| Crystal | Space group | Case | Functional | Bulk modulus [GPa] |
|---|---|---|---|---|
| GdTa2V2C5 | R-3m | - | r2SCAN | 257 |
| NbRh | P4/mmm, no. 123 | - | PBE | 223 |
| tetragonal NaTaO3 | - | - | r2SCAN | 155 |
| cubic LuCu5 | - | - | r2SCAN | 129 |
| NdTcB2O8 | P1, no. 1 | - | r2SCAN+rVV10 | 39 |
| ordered Ba1.5Ca0.5AuBi | Pn-3m, no. 224 | non-spin-polarized | r2SCAN+rVV10 | 37 |
| V2FeBe3 | P6_3/mmc, no. 194 | non-spin-polarized | r2SCAN | 189 |
| YbBe2N2 | P-3m1, no. 164 | - | r2SCAN | 178 |
| Pt5P2 | C2/c, no. 15 | - | PBE | 161 |
| ordered RuSe1.5S0.5 | P2_1, no. 4 | - | r2SCAN+rVV10 | 162 |
| LiBe2(BO3)F2 | P1, no. 1 | - | r2SCAN+rVV10 | 46 |
| SrPd2Cd | R-3m, no. 166 | - | r2SCAN | 82 |
| YCoGa5 | P4/mmm, no. 123 | - | r2SCAN | 97 |
| GdB2 | Fd-3m, no. 227 | - | r2SCAN | 138 |
| CoSbTe | P2_13, no. 198 | - | r2SCAN | 100 |
| AsF5 | I4/m, no. 87 | - | r2SCAN+rVV10 | 28 |